First-principles data

When Y2Mn2S7 (Fd-3m, #227) (spins ferromagnetic) is calculated with r2SCAN meta-GGA (remark: doubtful: it includes the strain energy of another functional's geometry), the ΔHf is -1.4 eV per atom.